First-principles data

[r2SCAN with HSE06 band edges] Ga7AlAs8 in F-43m, O on As's site, an ordered alloy, on the 16e site with 1 Al + 3 Ga neighbours at a mean 2.45 Å, with the pure elements as reservoirs (remark: not checked against measurements): energy of defect formation with the Fermi level at the gap centre = -0.79 eV, lowest-formation-energy charge state at midgap = 1 e
[HSE] ordered AlSb0.5As0.5 in P-4m2, point defect Br_{Sb}, ordered alloy, elemental reference states for all atomic chemical potentials (remark: not checked against measurements): energy of defect formation with the Fermi level at the gap centre = 0.69 eV, lowest-formation-energy charge state at midgap = 2 e, formation energy (charge +2, Fermi level at VBM) = -0.66 eV, formation energy (charge 0, Fermi level at VBM) = 0.98 eV
[rev-vdW-DF2 with HSE06 band edges] luzonite Ga0.75Al0.25As, point defect Sb_{Al}, ordered alloy, elemental reference states for all atomic chemical potentials (remark: not checked against measurements): energy of defect formation with the Fermi level at the gap centre = 2.78 eV, lowest-formation-energy charge state at midgap = 1 e